First-principles data

Q: What does a mean-field microkinetic model on r2SCAN+rVV10//rev-vdW-DF2 (worse than guessing on published processes) give for thermal ALD of NbSi2 on Si-terminated NbSi2(10-12) from NbCl5, then SiH3CH3 (doses: 10 Pa for 2 s then 100 Pa for 10 s, with 5 s purges) (remark: this model missed its lab check; some by-products' volatility is assumed; saturation is unsure, as dense layers rebuild the surface; etching; that may be false, as this functional puts deposition too far uphill; the amount may depend on the film's assumed reach)?
A: The net Nb growth per cycle (300 °C) is -5.0 atoms/nm² and the net Si growth per cycle (300 °C) is -10 atoms/nm².